Calculated properties

Crystal & Symmetry & Functional & Remark & c-axis lattice parameter [angstrom] \\
\hline
rhombohedral BaNiF6 & R-3 & PBEsol & doubtful & 14.20 \\